HSE06 hybrid DFT gives LaY2Lu3O9 (space group Cm) a calculated largest spacing between adjacent energy levels near the Fermi level of 5.253 eV and a calculated highest occupied to lowest unoccupied eigenvalue gap of 5.253 eV.
In experiments on Al2S3 (P61), the formation enthalpy is -724 kJ/mol, or -1.501 eV/atom (single crystal, 298 K). rVV10 predicts that Al2S3 (space group Cmc2_1) has a formation energy per atom of -1.22 eV/atom.
DFT-LDA gives the (001) facet of CaGa2Al (space group Pnma) (16.7 Å film) a work function φ of 3.96 eV.
r2SCAN meta-GGA gives a Fe-for-Mn substitution (Fe_Mn) in YMn6Sn6 (space group P6/mmm) (1 in 18) a substitution energy of 0.22 eV.
HSE06 hybrid DFT predicts that the (11-20) facet of Hf2NbMoC4 (space group R3m) (4.8 Å film) (remark: doubtful: it includes the strain energy of another functional's geometry) has a surface formation energy of 3.45 J/m2.
AM05 predicts that the (11-20) facet of PtCuAl3 (space group P3m1) (6.3 Å film) has a density of states within about 0.2 eV of the Fermi energy of 0.327 states/eV per atom.
HISS gives the (100) surface of Fr2PtH2 (space group I4/mmm) (4.4 Å film) an EA of 1.03 eV.
DFT (PBEsol) gives TiWO5 (space group Cm) a volume of 13.1 Å³ per atom.